Simulation summary

| formula | case | method | remark | ¹⁷O C_Q [MHz] | electric-field-gradient (EFG) asymmetry η |
|---|---|---|---|---|---|
| amorphous In-Ga oxide (In:Ga = 1:2) | O atom (of a hydroxyl; neighbours Ga at 1.88 Å (which has 4 O), In at 2.21 Å (5 O); H at 0.975 Å; 0.97 Å from the defect) at interstitial H (charge -1; as a hydroxyl; nearest metals Ga at 2.4 Å, Ga at 2.5 Å, Ga at 2.8 Å, In at 2.9 Å and In at 3.2 Å) | LAK on r2SCAN geometries | such values missed their lab check; a learned potential made the glass; metals trap two of the electrons, and in HSE06 such forms are almost never as stable as charge +1; includes a lasting rearrangement of the glass; the sign means little, as η is near 1 | -7.11 | 0.87 |